First-principles data

According to r2SCAN meta-GGA, Cl5 O1 Rb2 W1 (space group I4mm, no. 107) (+0.75% strain applied along the [001] axis) has a volume of 27.1 Å³ per atom. According to EAM (force field), TiAgAl (space group P63/mmc) (remark: doubtful: it relaxed to a cell whose proportions differ from the given one's by over 8%) has a volume of 18.0 Å³ per atom.